At the HSE06 level, an O_i-Zr_Hf pair in polar orthorhombic HfO2 (Pca21) (charge +1, spin 1/2, about C1 symmetry, nucleus: O with 1 O at 1.31 Å, 1 Hf at 2.14 Å and 1 Zr at 2.20 Å, part of the defect and with the most spin) (remark: this charge is never the stable one; the electron may be partly the host's own) shows a smallest-magnitude principal value of the ¹⁷O hyperfine tensor of 43.7 MHz, a ¹⁷O HFC principal value Aii (second largest in magnitude) of 46.6 MHz, a ¹⁷O HFC principal value Aii (greatest in magnitude) of -224 MHz and a core-polarization contribution to the ¹⁷O isotropic hyperfine coupling constant of 75.1 MHz.